Calculated properties

compound, symmetry, case, theory, remark, mean electron effective mass [electron masses]
ScRbPH, "P6₃mc, #186", -, mBEEF, -, 1.55
AlGa4Sb2As3, Cm, -, PBEsol, doubtful: the gap is so narrow that the bands may be inverted, 0.03
Ga₂AgNaTe₄, "I4̄, #82", -, SOGGA, -, 0.10
Bi₃AgO₆, "P2/m, #10", -, PBEsol+D3(BJ), doubtful, 5.02
GaInAg₂O₄, "R3̄m, #166", superlattice period 1 + 1, LDA, -, 0.30
SnZn₂Mg₂GeO₈, "C2/m, #12", -, PBEsol, -, 0.25
RhAuF₄, "Cmmm, #65", -, r2SCAN+D3(BJ)-ATM, -, 0.73
BaSiF₆, "Fm3̄m, #225", -, vdW-DF-cx, -, 0.49
Cd₂Zn₂Se₃Te, "Pm, #6", -, SCAN, -, 0.09
ZnCd₃S₃Se, "Pm, #6", -, r2SCAN, -, 0.15
Al₄Ag₄S₅O₃, "P1, #1", -, optB88-vdW, -, 0.27
BeO₂, "Pa3̄, #205", -, LMBJ, -, 1.83
Mg₂SnRb₂Te₄, "C2/m, #12", -, r2SCAN, doubtful, 0.42
Zn₃BeSeTe₂S, "Pmm2, #25", -, optB88-vdW, -, 0.14
AlZn₂AgSe₄, "I4̄2m, #121", -, LDA, -, 0.09
LiRbTeI₆, "P312, #149", -, HSE06, -, 1.80
Sn₂NaKCl₆, "R3, #146", -, SG4, -, 0.96
SnCr₂CoO₆, "R3, #146", -, HSE06, doubtful, 1.52
YTaN2O, Ima2, -, WC, -, 0.46
BeCd2ZnS4, R3m, -, PBEsol, -, 0.18
Be₄Li₂NaKSb₃P, "Cm, #8", -, r2SCAN, -, 0.46
InCdPSe, "R3m, #160", -, GAM, -, 0.06
Ge₂Sn₂S₃Te, "Amm2, #38", -, r2SCAN+rVV10, -, 0.29
BiInCd₂O₆, "R3, #146", -, r2SCAN, -, 0.15